Compound & Space group & Theory & Result \\
\hline
HgSb2S4 & C2/m & r²SCAN+rVV10 & effective hole mass along a direction tilted 12° from the normal to the b–c plane 1.1 m0; effective mass of holes in the b direction 1.1 m0; hole effective mass m$_h$* at 12° from [001] 1.4 m0 \\
Li2PbSnSeS3 & Cm & r²SCAN & hole effective mass m$_h$* at 17° from [001] 0.46 m0; effective mass of holes in the b direction 0.71 m0; effective hole mass along a direction tilted 17° from the normal to the b–c plane 1.8 m0 \\